Calculated properties

calcium scandium oxide in Fd$\bar{3}$m, No. 227, self-localized electron by DFT (r2SCAN) → depth of the level below the bottom of the conduction band 0.66 eV, structural distortion energy ΔE$_{dist}$ 0.66 eV
Ba$_{0.631}$Sr$_{0.369}$O in Fm$\bar{3}$m, No. 225, random solid solution by DFT (r2SCAN) → mean atomic volume 19.8 A^3/atom
La$_2$InGe$_2$(1 1 0) in P4/mbm, No. 127, half a plane of In termination above La by DFT (r2SCAN) → tensile surface stress τ averaged over in-plane directions 0.7 N/m
Sr2GaAsSe5 in Cmc21, (100) surface, ending in Sr2GaAsSe5 over Sr2GaAsSe5, from the bulk band edges by r2SCAN+rVV10 → ionization potential (IP) 4.75 eV
In$_2$Ti$_2$O$_7$ in C2/m, No. 12, vacant Ti site (VTi) by r2SCAN with HSE06 band edges (remark: further charges may be stable) → number of unpaired electrons per defect of charge -4 0.00
orthorhombic plumbous oxide by r2SCAN+rVV10 → ΔE$_f$ -1.27 eV atom⁻¹ [measured: formation enthalpy = -218 kJ/mol, or -1.13 eV/atom (298 K, yellow form)]
CdZn4S5 in P3m1, (11-20) surface, ending in CdZn4S5 over CdZn4S5, from the bulk band edges by DFT (r2SCAN) → ionization potential (IP) 5.94 eV
Al$_4$SnO$_7$ in Pmn2$_1$, No. 31, Sb-for-Sn substitution (SbSn), optimal growth conditions for forming the defect by r2SCAN with HSE06 band edges (remark: further charges may be stable) → formation energy in the +1 charge state with the Fermi level at the valence band maximum -0.84 eV, formation energy in the 0 charge state with the Fermi level at the valence band maximum 2.25 eV, formation energy in the -1 charge state with the Fermi level at the valence band maximum 6.00 eV
anti-CdI2-type dititanium monoxide(0001), half a plane of O termination above Ti by DFT (r2SCAN) → tensile surface stress τ averaged over in-plane directions -0.4 N/m
cubic zinc monoselenide, zinc divacancy (VZn–VZn) by DFT (r2SCAN) (remark: v_Zn–v_Zn(0) can rearrange into a lower defect; the host may rearrange around v_Zn–v_Zn(0); v_Zn–v_Zn can rearrange into a lower defect) → charge-state transition level (0/2−) referenced to the VBM 0.53 eV
Ba$_2$Y$_2$O$_5$ in C2/m, No. 12, vacant Ba site (VBa) by hybrid DFT (HSE06) → charge-state transition level (0/2−) referenced to the VBM 1.00 eV, charge-state transition level (0/2−) under the CBM 3.35 eV
wurtzite indium monophosphide in P6$_3$mc, No. 186, vanadium-for-In substitution by hybrid DFT (HSE06) → charge-state transition level (0/−) referenced to the VBM 1.46 eV, charge-state transition level (0/−) under the CBM 0.02 eV